Computed values

cubic Cd₃Au in Pm3̄m, no. 221; GGA-PBEsol; DOS near EF (about ±0.4 eV) 0.241 states/eV per atom
Pb2SSe in P3m1, (11-20) surface, 7.6 Å film; GGA-PBE; ionisation energy 4.7 eV
Ni3Cl5Br in Cm, sheet, 2 layers; vdW-DF2; magnetic moment per atom 0.7 μB/atom
trigonal Cd₅MgO₆ in P3m1, no. 156; r²SCAN (remark: doubtful: it includes the strain energy of another functional's geometry); heat of formation -1.4 eV per atom
wurtzite aluminum antimonide(101̄0) surface in P6₃mc, no. 186, t_film = 11.3 Å; HSE06@PBE; electron affinity (EA) 3.6 eV; vs observed: AlSb (zincblende, F-43m): electron affinity 3.65 eV
trigonal Al₂InAs₂P in P3m1, no. 156, neutral antisite phosphorus on the arsenic sublattice (P(As)) (next to 4 Al), 54-site supercell, all Δμ = 0 relative to the elemental phases; GGA-PBEsol; formation enthalpy -0.2 eV
trigonal Ga₃SbAs₂ in P3m1, no. 156, neutral gallium interstitial (Gaᵢ), calculated in a cell of 24 atoms; GGA-PBEsol; calculated electronic gap between occupied and empty levels 0.000 eV
rock-salt hafnium mononitride(001) surface, t_film = 4.5 Å; GGA-PBEsol; DOS near EF (about ±0.2 eV) 0.476 states/eV per atom
hexagonal Zn₃LaSi₂ in P6/mmm, no. 191; r²SCAN; lattice constant a 5.595 Å; c-axis lattice parameter 4.011 Å; mass per unit volume 5.975 g/cm³; average distance from each atom to its closest neighbor 2.684 Å; avg. distance from Si to its 6 NNs 2.575 Å
hexagonal ordered Si₀.₅Ge₀.₅(0001) surface in P6̄m2, no. 187, hydrogen-terminated film, 6.5 Å thick; r²SCAN; electron affinity (EA) 3.4 eV
monoclinic ordered Zr₀.₇₅Ti₀.₂₅PtSi in Pm, no. 6; r²SCAN; lattice constant a 6.569 Å; length of lattice vector b 3.883 Å; c-axis lattice parameter 7.513 Å
rock-salt sodium fluoride; GGA-PBE; calculated largest spacing between adjacent energy levels near the Fermi level 6.122 eV; calculated electronic gap between occupied and empty levels 6.122 eV; vs observed: band gap 11.5 eV (approximate value)